DFT results

Crystal  Space group  Method  B0 [GPa]
Cu3TaTe3Se  R3m  PET-OMat-S+D3(BJ) (machine-learned potential)  35
In4AlP2As3  I-4m2  PBEsol  63
Hf8B3NO4  R-3m  MACE-MPA-0 (machine-learned potential)  162
CdHg5Se3S3  Pm  SevenNet-0+D3(BJ) (machine-learned potential)  51